{"compound": "Si-rich a-SiN:H with 13 at.% H (Si52N56H16 model)", "system": "reaction Si-H + H2O → Si-OH + H2 of one molecule with one Si-H bond, at one 1.48 Å bond picked as typical, with the attacked Si bonded to 1 H and 3 N, and the leaving H to 1 Si, in the product", "method": "r2SCAN+rVV10", "remark": "the glass is a bond-switching model", "Bader charge of the attacked Si [e]": 3.15, "Bader charge of the molecule's O [e]": -1.46}
{"compound": "the aqueous cleavage of the Si-Cl bond of SiCl3-Cl by HF2⁻", "system": "3 further explicit waters, etchant at 1 mol/L, an alternative to the lowest path found, associative path", "method": "LC-ωPBE-D3(BJ)/SMD//B3LYP-D4", "remark": "this method missed its lab check", "Gibbs energy barrier at 25 °C (largest rise from the reactants or any minimum reached first) [kJ/mol]": 56.8}
{"compound": "gas-phase dissociation SnH2(PMe3) → SnH(PMe3) + H", "method": "ωB97M-V//ωB97X-D3(BJ)", "remark": "not checked against measurements", "bond dissociation energy at 0 K [eV]": 2.72}
{"compound": "pristine W(110)", "system": "reaction Hf(NMe2)4 → Hf(NMe2)3* + NMe2* (Hf(NMe2)4 = tetrakis(dimethylamido)hafnium) at a full inhibitor layer of (diethylamino)trimethylsilane (bound by SiMe3(NEt2) → SiC7H18N* + ½ H2; 2.0 per nm²), 1.48 nm² supercell", "method": "r2SCAN+rVV10", "remark": "not checked against measurements; other bonds change too; the inhibitors move aside, over an unknown barrier", "reaction energy (from the separated reactants to the adsorbed products) [eV]": 0.85}
{"compound": "unmodified α-Al2O3(0001) surface", "system": "reaction Al(hfac)2* + Hhfac(g) → Al(hfac)3* + H* (on O) at a top Al atom (originally bonded to 3 O), 1.37 nm² surface cell", "method": "RPBE//r2SCAN+rVV10", "remark": "not checked against measurements; a state may be metastable; crowded by its periodic images", "reaction energy of the ligand's uptake [eV]": -0.47}
{"compound": "Hf0.5Zr0.5O2, antipolar o-phase (Pbca), Sn on 6.25% of cation sites, 1.56% of O sites vacant and uncompensated", "system": "σ = 0, single SQS configuration, Hf15Zr15Sn2O63", "method": "r2SCAN+rVV10", "effective coordination number of Sn": 6.2, "mean bond length of Sn [Å]": 2.218, "effective coordination number of Hf": 6.8, "mean bond length of Hf [Å]": 2.132, "effective coordination number of Zr": 6.7, "mean bond length of Zr [Å]": 2.145}
{"compound": "reaction CN* → C* + N* on Mo/Si-terminated tetragonal MoSi2(110)", "method": "rev-vdW-DF2", "C-N distance in the transition state (breaking bond) [Å]": 2.00, "magnitude of the transition state's imaginary frequency (rigid slab) [cm-1]": 447, "net Bader charge on the adsorbate in the transition state [e]": -2.54, "zero-point correction to the forward barrier [eV]": -0.04}
{"compound": "amorphous InGaZnO4 cooled from the melt at 3 K/ps", "system": "Zn atom (bonded to 4 O; to 5 O without the defect; 2.49 Å from the defect) at an O vacancy holding two H (charge +2; as one H on metal and a hydroxyl; the missing O was bonded to 1 In, 1 Ga and 2 Zn; nearest metals Ga at 1.9 Å, Zn at 2.1 Å, Zn at 2.5 Å, In at 2.6 Å and Ga at 3.5 Å)", "method": "LAK on r2SCAN geometries", "remark": "such values missed their lab check; a learned potential made the glass; includes a lasting rearrangement of the glass", "quadrupole coupling C_Q of ⁶⁷Zn [MHz]": 26.3}
{"compound": "Rh", "space_group": "#225", "system": "(111)[11-2] shear with a fixed superimposed hydrostatic pressure of 8 GPa, other stresses relaxed to their hydrostatic values, stress and strain in excess of the hydrostatic preload", "method": "r²SCAN", "true shear stress (at 17.5% shear strain) [GPa]": 13.3}
{"compound": "gas-phase ion-pair formation e⁻ + Hf(NMe2)3(OMe) → Hf(NMe2)3⁺ + OCH3⁻ + e⁻", "method": "r2SCAN-D4//ωB97X-D3(BJ)", "remark": "not checked against measurements", "thermochemical threshold energy at 0 K [eV]": 8.89}
{"compound": "Si", "system": "substitutional W (W_Si)", "method": "r²SCAN", "remark": "may be far off, from a poor partition", "Bader charge of the W atom (defect charge 0) [e]": 0.18, "Bader charge of the W atom (defect charge -1) [e]": 0.06}
{"compound": "Sc impurity replacing Hf at the 180° DW on (100) in the polar o-phase (Pca2_1) of Hf0.5Zr0.5O2", "system": "with the tetragonal pattern reversed and the polar layers in register, cations ordered in planes that alternate along c, charge -1, defect at (0, 0, 0) of the non-polar parent's cell, one defect per 51 Å² of wall", "method": "r2SCAN+rVV10", "remark": "not checked against measurements; uncorrected for its images' field, which can attract the wall", "binding energy to the wall (positive if they attract) [eV]": 0.051, "size of its energy difference between the two domains [eV]": 0.004}
{"compound": "amorphous oxide with a metal composition of In:Ga:Zn = 1:2:1", "system": "O atom (bonded to 2 In and 1 Ga; 3.99 Å from the defect) at an O vacancy (charge +2; the missing O was bonded to 1 In and 2 Ga; nearest metals Ga at 2.0 Å, In at 2.4 Å, Ga at 2.6 Å, Zn at 2.6 Å and In at 3.2 Å)", "method": "HSE06 on r2SCAN geometries", "remark": "such values missed their lab check; a learned potential made the glass; includes a lasting rearrangement of the glass", "quadrupole coupling C_Q of ¹⁷O [MHz]": 5.90}
{"compound": "densified vitreous SiO2", "system": "one HCl molecule, lowest-energy site in one cell, centered 2.73 Å from the nearest atom of the pristine glass, shortest contact H–O 1.70 Å", "method": "r2SCAN+rVV10", "remark": "not checked against measurements; the glass is a bond-switching model; for the intact gas, which may also react with the glass", "solution energy (from the free gas, negative if bound) [eV]": -0.08, "zero-point correction to the solution energy [eV]": 0.06}
{"compound": "layered hexagonal (held flat) GaN with Sc on 58.3% of the cation sites", "system": "stress-free, one quasi-random Sc28Ga20N48 cell", "method": "r2SCAN+rVV10", "volume per cation site [Å³]": 24.59, "c/a ratio": 1.267}
{"compound": "HfO2 (Pca2₁)", "system": "epitaxially strained to the (011) plane of the polar phase at -3% biaxial strain, in its own lowest-energy orientation", "method": "HSE06 on r2SCAN+rVV10 geometries", "remark": "not checked against measurements", "highest filled level relative to the polar Pca21 film's (aligned at the anions) [eV]": 0.00, "lowest empty level relative to the polar Pca21 film's (aligned at the anions) [eV]": 0.00}
{"compound": "unsupported (001) nanosheet comprising 8 cationic layers of m-ZrO2 (P21/c)", "system": "clean surface", "method": "r2SCAN on r2SCAN+rVV10 geometries", "remark": "not checked against measurements", "surface energy (mean of both faces) [J/m²]": 1.6, "energy relative to the bulk monoclinic (P21/c) phase [meV per cation]": 331.7, "magnitude of the difference between its faces' vacuum levels [eV]": 0.00}
{"compound": "polar orthorhombic (Pca21) ZrO2 with Er on 12.5% of the cation sites and compensating vacancies on 3.12% of the O sites", "system": "stress-free, one quasi-random Zr28Er4O62 cell", "method": "r2SCAN+rVV10", "remark": "a more distorted form of the stress-free polar phase is lower", "effective coordination number of Er": 6.8, "mean bond length of Er [Å]": 2.287, "effective coordination number of Zr": 6.5, "mean bond length of Zr [Å]": 2.137, "effective coordination number of O": 3.3, "mean bond length of O [Å]": 2.148}
{"compound": "N2H4 adsorbed on Ru(0001) precovered with 1.9 acac per nm²", "system": "1.59 nm² cell, acac: acetylacetonate", "method": "rev-vdW-DF2", "remark": "this method missed its lab check on clean surfaces; the clean surface's cell may differ in width", "change in adsorption energy from the clean surface (positive if weaker) [eV]": -0.54}
{"compound": "CH3CH(CH3)OH* dissociation to CH3C(CH3)OH* + H* at the (111) surface of copper", "method": "rev-vdW-DF2", "remark": "the saddle is mainly another motion than the bond's breaking", "C-H distance in the transition state (breaking bond) [Å]": 2.60, "magnitude of the transition state's imaginary frequency (rigid slab) [cm-1]": 28, "net Bader charge on the adsorbate in the transition state [e]": 0.05, "zero-point correction to the forward barrier [eV]": -0.20}
{"compound": "unsupported (-111) nanosheet comprising 5 cationic layers of m-Hf0.5Zr0.5O2 (P21/c)", "system": "Hf and Zr on alternate atomic planes, top and bottom surfaces each with 4 O exchanged for 4 NH per 44 Å² cell", "method": "r2SCAN+rVV10", "remark": "not checked against measurements", "mean bond length of N bound to 4 cations (inside the film) [Å]": 2.14, "mean Bader charge of N bound to 4 cations (inside the film) [e]": -1.67}
{"compound": "surface reaction SiH3SiH2SiH2_ads → SiH3SiH2_ads + SiH2_ads on NiSi2(111), Si termination", "method": "harmonic transition-state theory on r2SCAN+rVV10//rev-vdW-DF2", "remark": "the same calculation in rev-vdW-DF2 missed its lab check on barriers", "log10 of the forward rate constant in s⁻¹ (200 °C)": 4.7, "log10 of the forward rate constant in s⁻¹ (300 °C)": 6.0, "log10 of the forward rate constant in s⁻¹ (400 °C)": 7.0, "log10 of the backward rate constant in s⁻¹ (300 °C, per site at unit coverages)": 3.2}
{"compound": "gaseous PMe⁻", "system": "anion of: methylphosphorus", "method": "ωB97M-V//ωB97X-D3(BJ)", "ground-state spin multiplicity": 2}
{"compound": "bixbyite In2O3", "space_group": "#206", "system": "S-for-O substitution (S_O), spin-polarized, total moment 1 μB at charge state +1 and 0 μB at charge state 0", "method": "HISS", "remark": "one charge is never the lowest (negative U); this method missed its lab check", "transition level above valence band (+1/0) [eV]": 1.36, "transition level below conduction band (+1/0) [eV]": 2.19}
{"compound": "asymmetric 71° grain boundary (0 0 1)/(-2 0 1) in δ-Ni2Si", "method": "LAK + Landauer transport", "remark": "the same calculation in r2SCAN missed its lab check on pure metals' clean boundaries", "specific resistance [fΩ m²]": 1.71, "mean electron reflection probability (incident from the (0 0 1) grain) [%]": 48.7, "mean electron reflection probability (incident from the (-2 0 1) grain) [%]": 54.3, "Landauer conductance per area [×10¹⁵ S/m²]": 0.3010}
{"compound": "β-Si3N4(0001) with 6.0 NH2 and 6.0 NH per nm²", "system": "surface N atom (bonded to 2 H and Si, and to In of the adsorbate; donating an H bond to N; level with the adsorbate-free surface's top heavy atom; one of 2 alike) beside the adsorbed product of the step N-InMe2* + NH3 → N-InMe(NH2)* + CH4 (earlier: InMe3 binds at N-H and loses Me as CH4), coverage 0.67 per nm²", "method": "r2SCAN ΔSCF on r2SCAN+rVV10 geometries", "remark": "its lab check passed, but had no case like this; the product may have lower forms", "core-level N 1s binding energy (from the vacuum level of the adsorbate-free surface, calibrated to one measured line) [eV]": 402.73, "core-level N 1s binding-energy shift (relative to the substrate's own line) [eV]": 2.31, "initial-state part of the N 1s shift (relative to the substrate's own line) [eV]": 1.59, "final-state (screening) part of the N 1s shift (relative to the substrate's own line) [eV]": 0.72}
{"compound": "clean TiN (100) facet", "system": "(1-ethyl-1,4-cyclohexadiene)(ethylbenzene)ruthenium adsorbed on a full inhibitor layer of acetic acid (bound by AcOH → C2H3O2* + ½ H2; 5.6 per nm²), cell footprint 1.78 nm², gas pressure set to 10 Pa", "method": "transition-state theory on rev-vdW-DF2//r2SCAN+rVV10", "remark": "not checked against measurements; its electronic state is in doubt; with estimated vibrations", "log10 of the equilibrium fractional coverage by the intact molecule, ignoring reactions (250 °C)": -11.7}
{"compound": "aluminum nitride AlN", "space_group": "#186", "system": "ordered alloy formed by replacing 1 out of every 8 Al atoms with Mg, wurtzite, charge-neutral Al7MgN8 supercell, space group P3m1, uniaxial tension along [0001], other stress components relaxed", "method": "HSE06 on r2SCAN geometries", "remark": "on a coarse k-mesh that may miss the band edges", "band gap (from the highest filled to the lowest empty level, so zero if the guest adds carriers, at r2SCAN's highest stress) [eV]": 0.00}
{"compound": "non-crystalline In-Ga oxide of metal composition In:Ga = 1:5", "system": "O atom (neighbours Ga at 1.89 Å (which has 3 O), Ga at 1.91 Å (4 O), Ga at 2.04 Å (5 O); 2.72 Å from the defect) at an O vacancy holding one H (charge 0; as H on metal; the missing O was bonded to 3 Ga; nearest metals Ga at 1.8 Å, Ga at 2.0 Å, Ga at 2.7 Å, Ga at 3.1 Å and Ga at 3.4 Å)", "method": "LAK on r2SCAN geometries", "remark": "not checked against measurements; a learned potential made the glass; this form is never the stable one in HSE06", "isotropic ¹⁷O hyperfine coupling [MHz]": -94.0, "principal ¹⁷O hyperfine value (smallest in size) [MHz]": -82.0, "principal ¹⁷O hyperfine value (middle in size) [MHz]": -82.0, "principal ¹⁷O hyperfine value (largest in size) [MHz]": -117}
{"compound": "Pt3Ga", "space_group": "I4/mcm", "system": "r2SCAN structure", "method": "r2SCAN+SOC + Boltzmann transport with a constant relaxation time", "remark": "the same calculation in r2SCAN missed its lab check on Hall coefficients for a constant mean free path; the lattice has imaginary phonons at 295 K in one or more functionals; the mean Hall coefficient's sign depends on the scattering that is assumed", "ordinary weak-field Hall coefficient at 295 K (negative if electron-like) (field along a) [×10⁻¹⁰ m³/C]": -0.278, "ordinary weak-field Hall coefficient at 295 K (negative if electron-like) (field along c) [×10⁻¹⁰ m³/C]": 2.51, "ordinary weak-field Hall coefficient at 295 K (negative if electron-like) (averaged over directions) [×10⁻¹⁰ m³/C]": 0.651}
{"compound": "gas-phase dissociative ionization e⁻ + SnMeBr3 → SnBr3 + CH3⁺ + 2 e⁻", "method": "ωB97M-V//ωB97X-D3(BJ)", "remark": "not checked against measurements", "thermochemical threshold energy at 0 K [eV]": 12.53}
{"compound": "gas-phase ion-pair formation e⁻ + ZrCp(NMe2)2 → ZrCp(NMe2)⁺ (rearranged) + NMe2⁻ + e⁻", "method": "r2SCAN-D4//ωB97X-D3(BJ)", "remark": "not checked against measurements", "thermochemical threshold energy at 0 K [eV]": 8.42}